* CH2CCHCHCHCCH adsorbed on the Rh (100) facet: rev-vdW-DF2 (remark: this method missed its lab check) E_ad (negative = bound) -6.59 eV, E_f (vs. CH4(g), H2(g)) 5.07 eV
* AlH(CH3)2 adsorbed on Al/Ni-terminated NiAl(110) precovered with 7.5 CH3 per nm², 0.94 nm² cell: optB88-vdW//rev-vdW-DF2 (remark: the same calculation in rev-vdW-DF2 missed its lab check on clean surfaces; the layer rearranges into a lower form than its reference; an adsorbed state may be short-lived) E_ad (negative = bound) -1.00 eV, shift in adsorption energy vs. the clean surface (positive if weaker) 0.73 eV
* Al(iPr-amd)Cl2 adsorbed on Al/Cu-terminated θ-CuAl2(101), iPr-amd: N,N'-diisopropylacetamidinate: rev-vdW-DF2 (remark: this method missed its lab check) E_ad (negative = bound) -1.13 eV, formation energy relative to Al(s), CH4(g), NH3(g), HCl(g) and H2(g) 1.89 eV
* CH3CHCHC(CH3)O adsorbed on Al/Ru-terminated RuAl(110): optB88-vdW//rev-vdW-DF2 (remark: the same calculation in rev-vdW-DF2 missed its lab check) E_ad (negative = bound) -2.39 eV, E_form (ref. CH4(g), H2O(g), H2(g)) 2.92 eV
* NH3 adsorbed on Ru(10-15) precovered with 1.8 (EtCp) per nm², 1.69 nm² cell: optB88-vdW//rev-vdW-DF2 (remark: the same calculation in rev-vdW-DF2 missed its lab check on clean surfaces) E_ad (negative = bound) -1.02 eV
* O3 on fluorinated α-Al2O3(1-102) with a terminal F coverage of 8.2 nm⁻² and a bridging F coverage of 8.2 nm⁻², molecular adsorption, coverage 0.82 nm⁻²: r²SCAN+rVV10 in VASP (remark: not checked against measurements; the surface is metastable, as it has a lower form; a bond of the surface opens) energy of adsorption, negative when adsorption is favorable -0.99 eV
* Si2Cl6 adsorbed on fluorinated anatase TiO2(101), with 5.2 terminal F and 5.2 bridging F per nm², coverage 0.86 per nm², intact: rev-vdW-DF2//r²SCAN+rVV10 (remark: not checked against measurements) energy of adsorption, negative when adsorption is favorable -0.37 eV
* WO2Cl2_ad on the Si termination of tetragonal WSi2(112) already bearing O adatoms at an areal density of 12.9 nm⁻², periodic surface cell of 1.24 square nanometres: r²SCAN+rVV10//rev-vdW-DF2 (remark: the same calculation in rev-vdW-DF2 missed its lab check on clean surfaces; the surface itself rearranges; an adsorbed state may be short-lived; it may split as it lands; may include a further rebuilding of the surface) E_ad (negative = bound) -1.30 eV
* MoO2(acac)2 adsorbed on Mo(110) precovered with 4.6 NH per nm², 1.75 nm² cell, acac: acetylacetonate: optB88-vdW//rev-vdW-DF2 (remark: the same calculation in rev-vdW-DF2 missed its lab check on clean surfaces) E_ad (negative = bound) -5.50 eV
* O3 adsorbed on the bare a-HfO2 surface (a = amorphous), molecular adsorption, coverage 0.84 nm⁻²: rev-vdW-DF2//r²SCAN+rVV10 (remark: not checked against measurements; one small patch, and a learned potential made the glass) energy of adsorption, negative when adsorption is favorable -1.28 eV
* (CH3)2NNH2* on Ir(111) at an acac precoverage of 3.1 nm⁻², 1.61 nm² cell, acac: acetylacetonate: optB88-vdW//rev-vdW-DF2 (remark: the same calculation in rev-vdW-DF2 missed its lab check on clean surfaces; the layer has a lower arrangement that the search missed; the search may have missed a lower arrangement of the layer) E_ad (negative = bound) -0.56 eV
* Zr(NEtMe)4 adsorbed on bare rutile SnO2(110), molecular adsorption, coverage 0.58 nm⁻²: r²SCAN+rVV10 (remark: not checked against measurements; the gap nearly closes, so it's sensitive to the cell and method; depends on the slab's thickness; at best metastable, as a reacted form is lower in r2SCAN+rVV10) energy of adsorption, negative when adsorption is favorable -3.25 eV
* SiH3CH3 on Si-terminated NiSi2(111) with 9.5 Cl atoms per nm² preadsorbed, periodic surface cell of 1.15 square nanometres: rev-vdW-DF2 (remark: this method missed its lab check on clean surfaces; the surface itself rearranges) E_ad (negative = bound) -0.24 eV, shift in adsorption energy vs. the clean surface (positive if weaker) 0.04 eV
* SiH2I2 on Si-precovered (13.7 nm⁻²), Si-terminated NbSi2(10-12), periodic surface cell of 1.53 square nanometres: r²SCAN+rVV10//rev-vdW-DF2 (remark: the same calculation in rev-vdW-DF2 missed its lab check on clean surfaces; the layer has a lower arrangement that the search missed) E_ad (negative = bound) -0.63 eV
* SiH3OCH3 adsorbed at the Si-terminated ZrSi2(021) surface, indexed with c < a < b: RPBE//rev-vdW-DF2 (remark: the same calculation in rev-vdW-DF2 missed its lab check) E_ad (negative = bound) 0.13 eV, formation energy referenced to gas-phase CH4, H2O, SiH4 and H2 0.91 eV
* C2H4 on the unpassivated (111) face of bixbyite-phase Y2O3, molecular adsorption, coverage 0.52 nm⁻²: RPBE-D3//r²SCAN+rVV10 energy of adsorption, negative when adsorption is favorable -0.55 eV
* O3 adsorbate on NH2/NH-terminated β-Si3N4(10-10) (4.5 NH2 nm⁻², 4.5 NH nm⁻²), molecular adsorption, coverage 0.76 nm⁻²: RPBE-D3//r²SCAN+rVV10 (remark: not checked against measurements; the gap nearly closes, so it's sensitive to the cell and method; at best metastable, as a reacted form is lower in r2SCAN+rVV10) energy of adsorption, negative when adsorption is favorable -0.67 eV
* MeOH adsorbed on Si(100)-(2×1), with one Br on each dimer atom, molecular adsorption, coverage 0.85 nm⁻²: rev-vdW-DF2//r²SCAN+rVV10 (remark: not checked against measurements) energy of adsorption, negative when adsorption is favorable -0.22 eV
* WF6/m-WO3(001) (clean surface), molecular adsorption, coverage 0.92 nm⁻²: ωB97M-V//r²SCAN+rVV10 (remark: not checked against measurements) energy of adsorption, negative when adsorption is favorable -0.64 eV
* Co(iPr-dad)2 adsorbed on Si-terminated CoSi2(111) precovered with 6.1 H per nm², 1.49 nm² cell, iPr-dad: 1,4-diisopropyl-1,4-diazabutadiene: RPBE//rev-vdW-DF2 (remark: the same calculation in rev-vdW-DF2 missed its lab check on clean surfaces) E_ad (negative = bound) 0.51 eV, shift in adsorption energy vs. the clean surface (positive if weaker) 0.11 eV
* InMe3 adsorbed on a free monolayer of MoSe2, coverage 0.66 per nm², intact: rev-vdW-DF2//r²SCAN+rVV10 (remark: not checked against measurements) energy of adsorption, negative when adsorption is favorable -0.51 eV
* WCl5 adsorbed on a bare AlN(10-10) slab, molecular adsorption, coverage 1.08 nm⁻²: HSE06-D3//r²SCAN+rVV10 (remark: not checked against measurements; at best metastable, as a reacted form is lower in r2SCAN+rVV10) energy of adsorption, negative when adsorption is favorable -6.21 eV
* dicobalt hexacarbonyl tert-butylacetylene adsorbed on bare GaAs(110), molecular adsorption, coverage 0.74 nm⁻²: rev-vdW-DF2//r²SCAN+rVV10 (remark: the same calculation in r2SCAN+rVV10 missed its lab check) energy of adsorption, negative when adsorption is favorable -0.67 eV
* atomic Cl adsorbed on Ni/Si-terminated NiSi(111) precovered with 1.9 Me-amd per nm², 1.54 nm² cell, Me-amd: N,N'-dimethylacetamidinate: optB88-vdW//rev-vdW-DF2 (remark: the same calculation in rev-vdW-DF2 missed its lab check on clean surfaces; the layer rearranges into a higher form than its reference, and a lower one may exist; the search may have missed a lower arrangement of the layer) E_ad (negative = bound) -3.69 eV
* CF2 on fluorinated wurtzite ZnO(0001) (5.6 bridging F/nm²), molecular adsorption, coverage 0.92 nm⁻²: HSE06-D3//r²SCAN+rVV10 (remark: not checked against measurements; the slab has an unscreened polarization field; a bond of the surface opens) energy of adsorption, negative when adsorption is favorable -2.07 eV
* Hf(NEtMe)4 adsorbed on bare Al(111), molecular adsorption, coverage 0.69 nm⁻²: rev-vdW-DF2 (remark: the same calculation in r2SCAN+rVV10 missed its lab check) energy of adsorption, negative when adsorption is favorable -1.52 eV
* CoCp(CO)2 adsorbed on Co/Si-terminated CoSi(100) precovered with 15.4 H per nm², periodic surface cell of 1.56 square nanometres: RPBE//rev-vdW-DF2 (remark: the same calculation in rev-vdW-DF2 missed its lab check on clean surfaces) E_ad (negative = bound) 0.27 eV, shift in adsorption energy vs. the clean surface (positive if weaker) 1.06 eV
* W(NtBu)2(NMe2)2 adsorbed on bare GaN(10-10), molecular adsorption, coverage 0.55 nm⁻²: ωB97M-V//r²SCAN+rVV10 (remark: not checked against measurements) energy of adsorption, negative when adsorption is favorable -4.51 eV
* Sc(Me-amd)3 adsorbed on Sc/Si-terminated ScSi(010) (axes c < a < b), Me-amd: N,N'-dimethylacetamidinate: optB88-vdW//rev-vdW-DF2 (remark: the same calculation in rev-vdW-DF2 missed its lab check) E_ad (negative = bound) -4.31 eV, formation energy relative to Sc(s), CH4(g), NH3(g) and H2(g) 5.16 eV
* SiCl4 adsorbed on Ni-terminated δ-Ni2Si(100) (axes b < a < c) precovered with 22.9 Ni per nm², periodic surface cell of 1.05 square nanometres: rev-vdW-DF2 (remark: this method missed its lab check on clean surfaces) E_ad (negative = bound) -0.91 eV, shift in adsorption energy vs. the clean surface (positive if weaker) 0.03 eV
* HNMe2 adsorbed on bare Ge(111), with adatoms and rest atoms (2×2), molecular adsorption, coverage 0.60 nm⁻²: rev-vdW-DF2//r²SCAN+rVV10 (remark: the same calculation in r2SCAN+rVV10 missed its lab check) energy of adsorption, negative when adsorption is favorable -0.66 eV
* NiI2 adsorbed on the (10-11) facet of Ni2Al3 with Al as the terminating layer: r²SCAN+rVV10//rev-vdW-DF2 (remark: the same calculation in rev-vdW-DF2 missed its lab check) E_ad (negative = bound) -5.52 eV, formation energy with Ni(s), HI(g) and H2(g) as reference states -4.94 eV